DFT results

Al8SbAs7 (F-43m), P on As's site, an ordered alloy, on the 24g site with 4 Al neighbours at a mean 2.47 Å, in the growth that favours it most, with chemical potentials relative to the elements of -0.95 eV for P and -0.71 eV for As | r²SCAN with HSE06 band edges (remark: not checked against measurements) | formation energy (charge 0, Fermi level at VBM) 0.08 eV | defect formation enthalpy with the Fermi energy at midgap 0.08 eV
GaAl3P4 (P-43m), Er on Ga's site, an ordered alloy, in the growth that favours it most, with chemical potentials relative to the elements of -2.61 eV for Er and 0 eV for Ga | r²SCAN with HSE06 band edges (remark: the defect may not keep this charge in a larger cell; the guest's 4f shell is frozen; not checked against measurements) | formation energy (charge +1, Fermi level at VBM) 2.55 eV | formation energy (charge -1, Fermi level at VBM) 4.89 eV